DFT results

Formula	Symmetry	Functional	Result
Magnéli phase V9O17	-	r²SCAN+U	ρ 4.65 g/cm^3; energy relative to the most stable decomposition products 3 meV atom⁻¹
In4PS8	#216	r2SCAN	ρ 4.20 g/cm^3; energy relative to the most stable decomposition products 221 meV atom⁻¹; atomisation energy per atom 3.26 eV per atom; density of states at the Fermi energy 0.11 per eV per atom
Zr2Co2Pb intermetallic	#127	r2SCAN	ρ 9.41 g/cm^3; energy relative to the most stable decomposition products 37 meV atom⁻¹; atomisation energy per atom 4.99 eV per atom; density of states at the Fermi energy 0.27 per eV per atom
scandium magnesium oxide Sc9Mg3O2	#164	r²SCAN+rVV10	ρ 3.07 g/cm^3; energy relative to the most stable decomposition products 37 meV atom⁻¹; atomisation energy per atom 4.44 eV per atom; density of states at the Fermi energy 0.82 per eV per atom
lithium palladium antimonide Li3Pd4Sb	#139	r²SCAN+rVV10	ρ 8.31 g/cm^3; energy relative to the most stable decomposition products 8 meV atom⁻¹; atomisation energy per atom 3.70 eV per atom; density of states at the Fermi energy 0.27 per eV per atom
sodium zinc germanide NaZnGe	#44	r2SCAN	ρ 4.61 g/cm^3; energy relative to the most stable decomposition products 21 meV atom⁻¹; atomisation energy per atom 2.29 eV per atom; density of states at the Fermi energy 0.26 per eV per atom
PaSc intermetallic	#123	r²SCAN+rVV10	ρ 9.49 g/cm^3; energy relative to the most stable decomposition products 174 meV atom⁻¹; atomisation energy per atom 5.36 eV per atom; density of states at the Fermi energy 1.67 per eV per atom
barium zirconium oxide Ba6ZrO8	#225	r²SCAN+rVV10	ρ 5.61 g/cm^3; energy relative to the most stable decomposition products 70 meV atom⁻¹; atomisation energy per atom 5.86 eV per atom